TiRuRhAl in F-43m, Ga atom occupying an Al lattice site (GaAl), 1 in 8 / optB88-vdW / electronic density of states near the Fermi level (within about 0.4 eV) 0.162 states/eV per atom
Cr3W3B8 in P-1 / BEEF-vdW / electronic density of states near the Fermi level (within about 0.4 eV) 0.531 states/eV per atom / spin polarization near the Fermi level 1.63 % / largest single-site spin moment (m_max) 0.579 μB
InGaTe3 in Cc, (010) surface, 12.8 Å film / HSE12s / VBM depth below vacuum 5.78 eV
Mg2Rh in P-62m, In atom occupying a Mg lattice site (InMg) (12-fold site), 1 in 18 / DFT (LDA) / electronic density of states near the Fermi level (within about 0.4 eV) 0.356 states/eV per atom
zinc-blende CdS / DFT-PBEsol / birefringence Δn (ne − no) 0.000 [measured: CdS (hexagonal, P63mc): size of the birefringence = 0.023 (at 589 nm)]
PbS in P63/mmc, In substituting for Pb, 1 in 18 / DFT-HSE06 (remark: doubtful: it includes the strain energy of another functional's geometry) / substitution energy E_sub 0.51 eV
TaW4MoN6 in P3m1, O atom occupying a N lattice site (ON) (site 2 of 6), 1 in 24 / DFT-HSE06 (remark: doubtful: the cell isn't fully relaxed) / substitution energy E_sub -1.76 eV
BaAg2GeS4 in I222, neutral S vacancy (VS), 32-atom cell, from the pure elements / vdW-DF2 (remark: doubtful: it includes the strain energy of another functional's geometry) / ΔEf 1.08 eV